Computed values

| Crystal | Symmetry | Functional | Formation enthalpy [eV per atom] |
|---|---|---|---|
| CoIn2 | P4/mmm, #123 | vdW-DF-cx | 0.06 |
| InO3Sc | R3c, #161 | HSE | -2.69 |